Calculated properties

* HgZn3S3Te (space group P3m1, #156): r2SCAN0 calculated bandgap 1.63 eV
* YPd (space group Cmcm), -1.2% uniaxial strain along [010]: HSE06 calculated bandgap 0.00 eV
* Ca3Al4Zn2 (space group P-62m): HSE06 calculated bandgap 0.00 eV
* BaSrYAsO6 (space group F-43m, #216): QSGW calculated bandgap 7.12 eV
* Zr4PdAg (space group Cmmm, #65): rMS-RPBEl calculated bandgap 0.00 eV
* cubic spinel CdIn2O4, ε_biax = +2% in the (110) plane, all other strains zero: LMBJ calculated bandgap 3.08 eV
* In2BiP (space group P-4m2, #115): LDA calculated bandgap 0.00 eV
* Zn3S2Te (space group Imm2, #44): PBEsol calculated bandgap 1.13 eV
* Au2Ag2SnSb (space group R3m, #160): HSE06 calculated bandgap 0.00 eV
* alpha-Zn2V2O7: r2SCAN0 calculated bandgap 5.07 eV
* KScZr2O6 (space group Imm2, #44): DD-r2SCANH calculated bandgap 6.23 eV
* Zr3N4 (space group R-3m, #166), -0.8% (0001) biaxial strain: HSE06 calculated bandgap 1.83 eV; vs measured: unstrained Zr3N4 (phase not stated): band gap 2.2 eV (approximate value)
* Si2Ge3C (space group Imm2, #44), external pressure of 5 GPa: r2SCAN calculated bandgap 0.00 eV
* TaNb5In2 (space group I4/mmm, #139): HSE06 calculated bandgap 0.00 eV
* MnFeCo6B4 (space group Amm2, #38): HSE06 calculated bandgap 0.00 eV
* WTeSe4 (space group P2/m, #10): vdW-DF3-opt2 calculated bandgap 0.00 eV
* Ga8TeSe7 (space group P3m1), +0.75% uniaxial strain along [11-20]: HSE06+D3(BJ) calculated bandgap 1.42 eV
* La6AsP3Se2 (space group C2, #5): PBEsol calculated bandgap 0.00 eV
* CdHg2ZnTe4 (space group Pmm2): r2SCAN (remark: doubtful) calculated bandgap 0.36 eV
* Ti4PAsBiSb (space group P2/m, #10), +3% (001) biaxial strain: HSE06 calculated bandgap 0.00 eV
* C15 CaAl2 (space group Fd-3m): r2SCAN calculated bandgap 0.00 eV
* Ga4Al2As5P (space group Cm): evGW0@PBEsol calculated bandgap 1.83 eV
* V2Co3Ni (space group Cmmm, #65), external pressure of 2.5 GPa: HSE06 calculated bandgap 0.00 eV
* Ca2Ni3Sn (space group R-3m, #166): optB88-vdW calculated bandgap 0.00 eV